Task: estimate the HSE06 result for HgZn3S2Te2 (P3m1).
Answer: calculated band gap 0.24 eV